{"compound": "InTa2Ti2", "space_group": "I4/mmm, tetragonal", "method": "DFT (r2SCAN)", "ω_p (E ∥ a) [eV]": 5.3, "plasma energy along the c axis [eV]": 1.9}
{"compound": "C5Ti6", "space_group": "C2/m, monoclinic", "method": "DFT (r2SCAN)", "highest lattice vibrational frequency [cm^-1]": 725, "⟨ω_ph⟩ [cm^-1]": 431, "Debye temperature from the first moment of the phonon density of states [K]": 828, "largest frequency gap in the phonon band structure [cm^-1]": 80, "phonon zero-point energy E_ZP [meV per atom]": 80.2, "gravimetric heat capacity at constant volume (298 K) [kJ/(kg K)]": 0.551}
{"compound": "V3AlC", "space_group": "Cmcm", "method": "DFT (r2SCAN)", "magnetization M [μ_B/atom]": 0.00}
{"compound": "BiIn2O8Sb", "space_group": "Cmmm, orthorhombic", "method": "DFT (r2SCAN)", "highest lattice vibrational frequency [cm^-1]": 758, "maximum longitudinal phonon frequency at the Gamma point [cm^-1]": 738, "⟨ω_ph⟩ [cm^-1]": 353, "Debye temperature from the first moment of the phonon density of states [K]": 676, "largest frequency gap in the phonon band structure [cm^-1]": 37, "phonon zero-point energy E_ZP [meV per atom]": 65.6}